With r²SCAN+rVV10, we obtain for orthorhombic ordered Ta0.5Nb0.5B2 (space group Pmma) (superlattice, 2/2 stacking) a volume of 9.2 Å³ per atom.
Calculations on wurtz-stannite Cu2ZnSiS4 (under 2.5 GPa) with r2SCAN yield a static permittivity of 8.6.
Calculations on BaSrCa2P2O (space group I4mm) (-1% uniaxial strain along [001]) with HISS (remark: without LO-TO splitting) yield a top optical phonon of 395 cm⁻¹.
With PET-MAD-S 1.6 (machine-learned potential), we obtain for monoclinic ordered Mg0.5Cd0.5Te0.25S0.75 (space group Pm) a shear modulus (Hill average) of 11.94 GPa, a Young's modulus (Hill average) of 31.58 GPa, a highest zone-centre vibration of the computed cell of 364.3 cm⁻¹, an energy of mixing from MgCdTe2 and MgCdS2 in the Pm structure of -9.234 meV/atom, a Poisson's ratio (Hill average) of 0.322 and a longitudinal speed of sound in a polycrystal of 3.486 km/s.
Calculations on In2GaPAs2 (space group Imm2) with HSE06 yield a calculated band gap of 0.79 eV.
Calculations on monoclinic AlScGe2O7 (space group C2) with SevenNet-l3i5 (machine-learned potential) yield a shear modulus (Hill average) of 51.78 GPa, a Young's modulus (Hill average) of 139.0 GPa, a Poisson's ratio (Hill average) of 0.342, a longitudinal speed of sound in a polycrystal of 7.119 km/s, a transverse speed of sound in a polycrystal of 3.489 km/s and an elastic Debye temperature of 514.1 K.
With LAK, we obtain for hexagonal zirconium ruthenium phosphide (ZrRu6P4) (space group P-6m2) a calculated band gap of 0.00 eV.
Calculations on tetragonal manganese gallium silicide (MnGaSi) (space group P4/nmm) with HISS yield a calculated band gap of 1.97 eV.
With HSE06, we obtain for orthorhombic strontium tin zinc antimonide (SrSnZnSb2) (space group Cmc2_1) (cell parameters taken from BaSnZnSb2) a calculated band gap of 0.00 eV.
With PET-OMAD-S (machine-learned potential), we obtain for cubic intermetallic HfIrPdIn (space group F-43m) a lowest optical phonon at the zone centre (negative if imaginary) of 89.11 cm⁻¹.
With PBEsol, we obtain for monoclinic thallium tin cadmium telluride (Tl2SnCd2Te4) (space group C2/m) a calculated band gap of 0.34 eV.
Calculations on tetragonal Ti2Si3C5 (space group I-4m2) with HSE06 yield a calculated smallest direct gap of 1.161 eV and a hole mass (harmonic mean over directions) of 0.648 m_e.
With PET-MAD-S 1.6 (machine-learned potential), we obtain for CsLi2Bi (space group Pmmn) a bulk modulus of 15 GPa.
Calculations on Sc2PbTiO6 (space group R3) with PBEsol (remark: without LO-TO splitting) yield a top optical phonon of 676 cm⁻¹.
With HSE06+BSE, we obtain for orthorhombic rubidium gold oxide (RbAuO2) (space group Cmcm) a binding energy of the lowest direct exciton of 2.297 eV.
Calculations on KIBr2 (space group R-3m) with SCAN yield an energy of formation of -1.18 eV per atom.